Formula  Space group  Case  Method  Remark  Formation enthalpy [eV]
trigonal In3AlGa2N6  No. 157  neutral Ga_In center, 36-atom host supercell, chemical potentials taken from the elemental phases  revTPSS  doubtful: it includes the strain energy of another functional's geometry  -1.85
monoclinic In2Si2O7  No. 12  neutral V_O center (site 1 of 3), 33-atom host supercell, chemical potentials taken from the elemental phases  PBEsol  doubtful  4.86
hexagonal NbMoS2Se2  No. 187  neutral Nb_Mo center, 24-atom host supercell, chemical potentials taken from the elemental phases  r2SCAN  doubtful: it includes the strain energy of another functional's geometry  -0.49
Ti2TaNbC4  R3m  neutral Ta-on-Nb antisite, 32-atom cell, from the pure elements  LDA  doubtful: it includes the strain energy of another functional's geometry  -0.11